Within revTPSS, C2 P1 Ta3 [P6₃/mmc] is found to have a density of states within about 0.4 eV of the Fermi level of 0.355 states/eV per atom.

Fe1 Mn2 Mo3 Nb3 W3 [Imm2] was studied in LDA, where its density of states within about 0.4 eV of the Fermi level equals 0.745 states/eV per atom, its spin polarisation near the Fermi level equals 13.74 % and its largest spin moment on one atom equals 1.008 μB.

Within HSE06+D3(BJ), Cd2 N2 S3 Se3 [P1] is found to have a density of states within about 0.4 eV of the Fermi level of 0.133 states/eV per atom and an energy of mixing from CdNSe3 and CdNS3 in the R-3 structure of -2.210 meV/atom.

Within GGA-PBEsol, Mg1 Si1 [Pnma] is found to have a density of states within about 0.4 eV of the Fermi level of 0.298 states/eV per atom, a shear modulus (Hill average) of 29.77 GPa, a Young's modulus (Hill average) of 77.40 GPa, a Poisson's ratio (Hill average) of 0.300, a longitudinal speed of sound in a polycrystal of 6.691 km/s and a transverse speed of sound in a polycrystal of 3.575 km/s.

Cd1 Ti3 Zn2 [Cmmm] was studied in PBEsol+SOC, where its density of states within about 0.4 eV of the Fermi level equals 1.022 states/eV per atom, its largest spin moment on one atom equals 0.371 μB and its largest orbital moment on one atom, in size equals 0.007 μB.

Co1 Ge4 Hf2 Ti1 V4 [Amm2] was studied in LDA, where its density of states within about 0.4 eV of the Fermi level equals 0.777 states/eV per atom.

Ag2 In2 S1 Se3 [Pm] was studied in LDA, where its density of states within about 0.4 eV of the Fermi level equals 0.085 states/eV per atom.

Nb1 Ta1 W10 [P1̄] was studied in LDA, where its density of states within about 0.4 eV of the Fermi level equals 0.414 states/eV per atom.

Al5 Ga1 Ni2 Ru4 [I4/mmm] was studied in r²SCAN, where its density of states within about 0.4 eV of the Fermi level equals 0.544 states/eV per atom, its shear modulus (Hill average) equals 112.3 GPa, its Young's modulus (Hill average) equals 284.4 GPa, its energy of mixing from Ru2NiAl3 and Ru2NiGa3 in the P4/mmm structure equals 2.369 meV/atom, its Poisson's ratio (Hill average) equals 0.266 and its longitudinal speed of sound in a polycrystal equals 6.711 km/s.

Within HSE, F8 Ga2 Ta1 [C2/m] is found to have a density of states within about 0.4 eV of the Fermi level of 0.044 states/eV per atom.

ZnYAl4 [P-3m1] was studied in WC, where its density of states within about 0.4 eV of the Fermi level equals 0.476 states/eV per atom.

Au3 O2 [R3̄m] was studied in SCAN+rVV10, where its density of states within about 0.4 eV of the Fermi level equals 0.367 states/eV per atom.

S3 Se2 Te3 Zr4 [P3m1] (in the unit cell of Mo₄S₃Se₂Te₃) was studied in SCAN+rVV10, where its density of states within about 0.4 eV of the Fermi level equals 0.559 states/eV per atom.

Al1 Ga2 N2 Sb1 [P3m1] was studied in GGA-PBEsol, where its density of states within about 0.4 eV of the Fermi level equals 0.188 states/eV per atom.

Within optB86b-vdW, Ni5Sb [Cmmm] is found to have a density of states within about 0.4 eV of the Fermi level of 1.315 states/eV per atom.

Co5PtNi2 [I4/mmm] was studied in HSEsol, where its density of states within about 0.4 eV of the Fermi level equals 0.298 states/eV per atom, its spin polarisation near the Fermi level equals -35.39 %, its largest spin moment on one atom equals 2.163 μB and its energy of mixing from Co3Ni and Pt3Ni in the Pm-3m structure equals -110.0 meV/atom.

Nb1 Pt1 S3 Se1 [Pm] was studied in TPSS, where its density of states within about 0.4 eV of the Fermi level equals 0.416 states/eV per atom.

Within SOGGA11, Ru1 Ta2 W2 [Fmmm] is found to have a density of states within about 0.4 eV of the Fermi level of 0.717 states/eV per atom.

Ni1 V1 [P2/m] was studied in r2SCAN+rVV10 (remark: doubtful: the cells may differ in a second way, such as a distortion that only some of them made, so their differences needn't come from the stated change), where its density of states within about 0.4 eV of the Fermi level equals 0.973 states/eV per atom.

Within AM05, P1 S1 Sc2 [C2/m] is found to have a density of states within about 0.4 eV of the Fermi level of 0.386 states/eV per atom.

Within HSE, Pd3CuZn2 [P4/mmm] is found to have a density of states within about 0.4 eV of the Fermi level of 0.218 states/eV per atom.

In2 O2 Sn5 Ti1 [I4/mmm] was studied in r²SCAN, where its density of states within about 0.4 eV of the Fermi level equals 0.477 states/eV per atom and its highest zone-centre vibration of the computed cell equals 596.7 cm⁻¹.

Within LDA, PtCu [P63/mmc] is found to have a density of states within about 0.4 eV of the Fermi level of 0.512 states/eV per atom.

Within rev-vdW-DF2, O8 Ru4 Ti1 [C2/m] is found to have a density of states within about 0.4 eV of the Fermi level of 0.578 states/eV per atom.

Within PBEsol+SOC, S8 Ta1 V2 W1 [P3m1] is found to have a density of states within about 0.4 eV of the Fermi level of 0.433 states/eV per atom, a largest spin moment on one atom of 0.767 μB and a largest orbital moment on one atom, in size of 0.003 μB.

LiMgLaPd2 [F222] was studied in SOGGA, where its density of states within about 0.4 eV of the Fermi level equals 0.447 states/eV per atom, its highest zone-centre vibration of the computed cell equals 403.8 cm⁻¹ and its energy of mixing from Mg2LaPd2 and Li2LaPd2 in the I4/mmm structure equals -19.75 meV/atom.

Within LDA, As3 B2 In4 Sb3 [P3m1] (remark: doubtful) is found to have a density of states within about 0.4 eV of the Fermi level of 0.190 states/eV per atom.

Within WC, AlB2-type yttrium diboride [P6/mmm] is found to have a density of states within about 0.4 eV of the Fermi level of 0.348 states/eV per atom.

Within SOGGA, ZrSc7As4 [I-42m] is found to have a density of states within about 0.4 eV of the Fermi level of 0.768 states/eV per atom.

Au4In2Sn3BiSb2 [I-42m] was studied in MS1, where its density of states within about 0.4 eV of the Fermi level equals 0.405 states/eV per atom.

Within r²SCAN, Co1 Rh4 [C2/m] is found to have a density of states within about 0.4 eV of the Fermi level of 1.240 states/eV per atom, a spin polarisation near the Fermi level of -10.26 % and a largest spin moment on one atom of 2.144 μB.

Within r²SCAN, Mn2Fe4Al3In3 [I4/mmm] (remark: doubtful: it relaxed to a cell whose proportions differ from the given one's by over 8%) is found to have a density of states within about 0.4 eV of the Fermi level of 0.530 states/eV per atom, a spin polarisation near the Fermi level of -44.87 %, a highest zone-centre vibration of the computed cell of 298.8 cm⁻¹, a largest spin moment on one atom of 3.491 μB and an energy of mixing from MnFe2Al3 and MnFe2In3 in the P4/mmm structure of 38.34 meV/atom.